Computed values

the first intermediate in the aqueous cleavage of the Mo-O bond of MoO2(OH)-OMoO2OH (a cluster model of MoO3) by H2SO4, 3 further explicit waters, etchant at 1 mol/L, its parts already together, a path on which the metal first binds the new group; at this point: with the bond whole and a new group other than water on the metal / ωB97M-V/SMD//B3LYP-D4 / WBI of the Mo–O bond to the leaving group: 0.74 / q_IAO(central Mo): 1.87 e / IAO charge on the leaving O: -0.74 e